Within LDA, KO2Cl (Cmcm, No. 63) is found to have an average ε_∞ of 2.664 and a long-wavelength refractive index n_∞ averaged over polarisation directions of 1.632.

Within r2SCAN+D3(BJ)-ATM, thortveitite-type Sc2Ge2O7 (+3% biaxial strain in the (100) plane) is found to have an average ε_∞ of 3.583 and a long-wavelength refractive index n_∞ averaged over polarisation directions of 1.893. Measurements on unstrained Sc2Ge2O7 (C2/m) find a refractive index of 1.847.

Within GGA-PBEsol, La2Ba2O2SeS2 (C2/m, No. 12) is found to have an average ε_∞ of 5.313 and a long-wavelength refractive index n_∞ averaged over polarisation directions of 2.305.

ZnPbBe2Te4 (P3m1, No. 156) was studied in GGA-PBEsol (remark: doubtful), where its average ε_∞ equals 10.05 and its long-wavelength refractive index n_∞ averaged over polarisation directions equals 3.170.

Sc4Ba3O9 (R-3m, No. 166) was studied in GGA-PBEsol, where its average ε_∞ equals 4.768, its long-wavelength refractive index n_∞ averaged over polarisation directions equals 2.183 and its optical anisotropy Δn (n_e − n_o) equals 0.069.

SnTi2CaSrO8 (Cm, No. 8) was studied in GGA-PBEsol, where its average ε_∞ equals 4.372 and its long-wavelength refractive index n_∞ averaged over polarisation directions equals 2.091.

Within GGA-PBEsol, CdSrRb2As2 (P-4m2, No. 115) (remark: doubtful) is found to have an average ε_∞ of 8.681, a κ_l,avg (300 K) of 0.762 W/(m·K), a basal-plane (⊥ c) lattice thermal conductivity at T = 300 K of 0.838 W/(m·K), a lattice thermal conductivity κ_L along c at 300 K of 0.610 W/(m·K), an isotopically pure lattice thermal conductivity κ_pure at 300 K, averaged over x, y and z of 0.763 W/(m·K) and a long-wavelength refractive index n_∞ averaged over polarisation directions of 2.946.

Zn4Be2S2Te3Se (C2, No. 5) was studied in r²SCAN, where its average ε_∞ equals 6.686 and its long-wavelength refractive index n_∞ averaged over polarisation directions equals 2.586.

Al2MgGeO6 (R3, No. 146) (on the lattice of MgAl2SnO6) was studied in r2SCAN+D3(BJ)-ATM, where its average ε_∞ equals 3.379, its long-wavelength refractive index n_∞ averaged over polarisation directions equals 1.838 and its optical anisotropy Δn (n_e − n_o) equals -0.034.

Within GGA-PBEsol, KCN (Pmmn) is found to have an average ε_∞ of 2.114 and a long-wavelength refractive index n_∞ averaged over polarisation directions of 1.454. Experiment gives KCN (Fm-3m) a refractive index of 1.41 (single crystal, at 589 nm, 298 K).

Al5PAs3Sb (R3m, No. 160) was studied in GGA-PBEsol (remark: doubtful), where its average ε_∞ equals 9.850, its κ_l,avg (300 K) equals 26.25 W/(m·K), its basal-plane (⊥ c) lattice thermal conductivity at T = 300 K equals 31.72 W/(m·K), its lattice thermal conductivity κ_L along c at 300 K equals 15.33 W/(m·K), its isotopically pure lattice thermal conductivity κ_pure at 300 K, averaged over x, y and z equals 26.40 W/(m·K) and its long-wavelength refractive index n_∞ averaged over polarisation directions equals 3.139.

Rb2TeO2F4 (C2/m, No. 12) was studied in r²SCAN, where its average ε_∞ equals 2.325 and its long-wavelength refractive index n_∞ averaged over polarisation directions equals 1.525.

Within LDA, HfGa2MgO6 (R3, No. 146) is found to have an average ε_∞ of 4.236, a long-wavelength refractive index n_∞ averaged over polarisation directions of 2.058 and an optical anisotropy Δn (n_e − n_o) of -0.048.

MoO3 (P63) (-1.2% biaxial strain in the (10-10) plane) was studied in HLE16, where its average ε_∞ equals 5.962 and its long-wavelength refractive index n_∞ averaged over polarisation directions equals 2.442. In experiments on unstrained MoO3 (Pnma), the electronic permittivity is 5.31 and the refractive index is 2.3.

AgRb3Cs2O2Te (Pmm2, No. 25) was studied in GAM (remark: doubtful), where its average ε_∞ equals 3.641 and its long-wavelength refractive index n_∞ averaged over polarisation directions equals 1.908.

SrBiSbSnO6 (R3) was studied in GGA-PBEsol, where its average ε_∞ equals 5.679, its long-wavelength refractive index n_∞ averaged over polarisation directions equals 2.383 and its optical anisotropy Δn (n_e − n_o) equals -0.098.

Within GGA-PBEsol, SnTlScBr6 (P312, No. 149) is found to have an average ε_∞ of 4.692, a long-wavelength refractive index n_∞ averaged over polarisation directions of 2.166 and a lowest zone-center optical phonon frequency (negative if imaginary) of -25.44 cm-1.

Within r2SCAN+D3(BJ), ZnMgCd2S2Se2 (Pm, No. 6) is found to have an average ε_∞ of 5.359 and a long-wavelength refractive index n_∞ averaged over polarisation directions of 2.315.

Ca4PoTe3 (Pm-3m, No. 221) was studied in GGA-PBEsol, where its average ε_∞ equals 7.115, its long-wavelength refractive index n_∞ averaged over polarisation directions equals 2.667 and its optical anisotropy Δn (n_e − n_o) equals 0.000.

Within r²SCAN, CaSrO2 (P4/mmm, No. 123) is found to have an average ε_∞ of 3.531, a long-wavelength refractive index n_∞ averaged over polarisation directions of 1.879 and an optical anisotropy Δn (n_e − n_o) of 0.001.

Within r²SCAN, AlGa2In2As4P (Cm, No. 8) (remark: doubtful) is found to have an average ε_∞ of 10.68 and a long-wavelength refractive index n_∞ averaged over polarisation directions of 3.269.

CaTiO3 (R3c) was studied in SG4, where its average ε_∞ equals 5.798, its long-wavelength refractive index n_∞ averaged over polarisation directions equals 2.408 and its optical anisotropy Δn (n_e − n_o) equals -0.095. When CaTiO3 (Pnma) is measured, the electronic permittivity is 6 (square of refractive index) and the refractive index is 2.4 (single crystal, at 589 nm). When CaTiO3 (perovskite, Pnma) is measured, the size of the birefringence is 0.017 (at 589 nm).

Within GGA-PBEsol, B2AsP (P-4m2, No. 115) (3 + 3 superlattice) (remark: doubtful) is found to have an average ε_∞ of 9.606 and a long-wavelength refractive index n_∞ averaged over polarisation directions of 3.099.

AlInCu2O4 (P2/m, No. 10) was studied in GGA-PBEsol (remark: doubtful), where its average ε_∞ equals 5.574, its κ_l,avg (300 K) equals 14.21 W/(m·K), its isotopically pure lattice thermal conductivity κ_pure at 300 K, averaged over x, y and z equals 14.40 W/(m·K) and its long-wavelength refractive index n_∞ averaged over polarisation directions equals 2.361.